Calculated properties

Experiment gives Ta2O5 (phase not stated) a thermal conductivity of 0.2 W/(m K) (thin film coating, photothermal displacement). Ta2O5 (Pmmn) (ε_biax = +1.6% in the (100) plane) was studied in DFT-PBEsol, where its mean κ_lat (T = 300 K) equals 12.84 W/m·K and its isotopically pure lattice thermal conductivity κ_pure at 300 K, averaged over x, y and z equals 12.85 W/m·K. AlBN2 (Pmc2_1) was studied in PET-OMat-S (machine-learned potential), where its mean κ_lat (T = 300 K) equals 52.10 W/m·K and its isotopically pure lattice thermal conductivity κ_pure at 300 K, averaged over x, y and z equals 52.87 W/m·K. GeHfO3 (R3m) was studied in PET-OMAD-S+D3(BJ) (machine-learned potential), where its mean κ_lat (T = 300 K) equals 8.008 W/m·K, its lattice thermal conductivity perpendicular to the c axis at 300 K equals 9.064 W/m·K, its κL along the c axis at 300 K equals 5.897 W/m·K and its isotopically pure lattice thermal conductivity κ_pure at 300 K, averaged over x, y and z equals 8.098 W/m·K. ZnBe3O4 (I-42m) was studied in PET-MAD-S 1.6 (machine-learned potential), where its mean κ_lat (T = 300 K) equals 37.39 W/m·K, its lattice thermal conductivity perpendicular to the c axis at 300 K equals 39.77 W/m·K, its κL along the c axis at 300 K equals 32.63 W/m·K and its isotopically pure lattice thermal conductivity κ_pure at 300 K, averaged over x, y and z equals 39.34 W/m·K.